First-principles data

When triclinic NbBaF6 (#2) is calculated with a learned potential, on slabs that it relaxed and DFT didn't, the weighted surface energy ⟨γ⟩ from the Wulff construction (slabs optimised with an ML potential, not with DFT) is 0.33 J/m^2, the Wulff area fraction of the main facet family from slabs relaxed with a machine-learning potential but not with DFT is 22 %, the flatness of the Wulff construction from slabs optimized with a machine-learned interatomic potential and not with DFT is 1.01, the elongation of the equilibrium crystal shape from slabs relaxed with a machine-learned potential rather than DFT is 1.37 and the sphericity of the equilibrium crystal shape from slabs relaxed with a machine-learning potential rather than DFT is 0.89.

When orthorhombic NiTh(111) (#63) is calculated with r²SCAN+rVV10, the surface formation energy is 1.36 J/m^2.

When As-doped CdTe (10^17.3 cm⁻³) grown at 420 °C with an anion share of 0.2 is calculated with VASP (PBEsol) (remark: in holes, at the solubility limit), the log₁₀(doping limit/cm⁻³) is 18.46.

When tetragonal Ga4Ba(103) (#139) is calculated with GGA-PBE, the surface formation energy is 0.67 J/m^2.

We ran HSE on hexagonal CeSbH (#194) and found that its calculated lowest direct bandgap is 0.77 eV.

We ran r²SCAN on BaSrCuSi (Pmmn) and found that its D_calc is 4.50 g/cm³, its E_compound − E_competing phases is 68 meV per atom, its atomisation energy per atom is 3.39 eV/atom and its electronic DOS g(EF) is 0.55 per eV per atom.

We ran r²SCAN on monoclinic CuBiSr2O6 (#12) and found that its D_calc is 6.95 g/cm³, its E_compound − E_competing phases is 72 meV per atom, its atomisation energy per atom is 4.47 eV/atom and its electronic DOS g(EF) is 0.03 per eV per atom.

When rhombohedral PbNa2Cl6 (#148) is calculated with r²SCAN+rVV10, the E_f is -1.47 eV/atom.

When orthorhombic ZrP2(102) (#62) is calculated with r²SCAN, the surface formation energy is 1.33 J/m^2.

We ran r²SCAN on rhombohedral AlGa4Cu3 (#166) and found that its E_compound − E_competing phases is 23 meV per atom.

When trigonal PbSi2O6 (#162) is calculated with r²SCAN with spin-orbit coupling, the energy gap from the r2SCAN meta-GGA with spin-orbit interaction is 1.69 eV.

When MoS2, doped with 10^20.67 cm⁻³ Nb, grown at 1100 °C with anion share 0.95 is calculated with VASP (PBEsol), the log10 of the hole concentration in cm⁻³ is 20.67 and the dopant supersaturation is -0.244 eV.